{"compound": "TiTaB4", "space_group": "P6/mmm, #191", "system": "neutral B vacancy, 24-atom supercell, referenced to the pure elements", "method": "SevenNet-l3i5 (machine-learned potential)", "defect formation energy [eV]": 1.16}
{"compound": "ordered NaZnAs0.5Sb0.5", "space_group": "P4mm, #99", "system": "neutral Sb-on-As antisite, 24-atom supercell, referenced to the pure elements", "method": "DFT-PBEsol", "defect formation energy [eV]": 0.30}
{"compound": "ordered In0.5Al1.5O3", "space_group": "R3, #146", "system": "neutral interstitial O, 40-atom supercell, referenced to the pure elements", "method": "MS2", "remark": "doubtful: it includes the strain energy of another functional's geometry", "defect formation energy [eV]": 2.03}
{"compound": "ordered Mg0.5Zn0.5Ga2O4", "space_group": "F-43m, #216", "system": "neutral Ga vacancy, 28-atom supercell, referenced to the pure elements", "method": "DFT-PBE", "defect formation energy [eV]": 8.73}
{"compound": "ordered Hf0.25Zr0.75O2", "space_group": "Pmm2, #25", "system": "neutral O vacancy (site 5 of 6), 24-atom supercell, referenced to the pure elements", "method": "MACE-MPA-0 (machine-learned potential)", "defect formation energy [eV]": 5.68}
{"compound": "Al2YLaO6", "space_group": "R32, #155", "system": "neutral Y-on-La antisite, 40-atom supercell, referenced to the pure elements", "method": "DFT (LDA)", "remark": "doubtful: it includes the strain energy of another functional's geometry", "defect formation energy [eV]": 0.08}
{"compound": "magnesium sulfide", "space_group": "P6_3mc, #186", "system": "neutral S vacancy (site 2 of 2), S-rich limit, 32-atom supercell", "method": "PET-OMat-S (machine-learned potential)", "defect formation energy [eV]": 4.33}
{"compound": "LiAg2", "space_group": "P-3m1", "system": "neutral Li-on-Ag antisite, 27-atom cell, Li-rich", "method": "MACE-MPA-0 (machine-learned potential)", "defect formation energy [eV]": -0.47}
{"compound": "schiavinatoite (BNbO4)", "system": "neutral B vacancy, 36-atom supercell, referenced to the pure elements", "method": "DFT-PBEsol", "defect formation energy [eV]": 11.16}
{"compound": "ordered Ga0.5Al1.5O3", "space_group": "R3, #146", "system": "neutral Ga vacancy, 40-atom supercell, referenced to the pure elements", "method": "SevenNet-l3i5 (machine-learned potential)", "defect formation energy [eV]": 8.33}
{"compound": "cubic manganese hexafluorozirconate", "system": "neutral H interstitial, 32-atom supercell, referenced to the pure elements", "method": "DFT-r2SCAN", "defect formation energy [eV]": 2.25}
{"compound": "PtFeSi4", "space_group": "R-3m, #166", "system": "neutral Pt vacancy, 24-atom supercell, referenced to the pure elements", "method": "PET-MAD-S 1.6 (machine-learned potential)", "defect formation energy [eV]": 3.54}
{"compound": "W3MoSe6Te2", "space_group": "P-6m2", "system": "neutral W interstitial, 36-atom cell, from the pure elements", "method": "DFT-PBE", "remark": "doubtful: it includes the strain energy of another functional's geometry", "defect formation energy [eV]": 3.41}
{"compound": "Al9NbTi2", "space_group": "C2/m, #12", "system": "neutral Ti vacancy, 36-atom supercell, referenced to the pure elements", "method": "vdW-DF-cx", "remark": "doubtful: it includes the strain energy of another functional's geometry", "defect formation energy [eV]": 2.43}
{"compound": "ordered MgSi0.5Ge0.5O3", "space_group": "Cm, #8", "system": "neutral interstitial O, 30-atom supercell, referenced to the pure elements", "method": "TPSS", "remark": "doubtful: it includes the strain energy of another functional's geometry", "defect formation energy [eV]": 0.93}
{"compound": "Zr3Fe4Sb2", "space_group": "P31m", "system": "neutral Zr vacancy, 27-atom cell, from the pure elements", "method": "DFT-PBEsol", "remark": "doubtful", "defect formation energy [eV]": 2.69}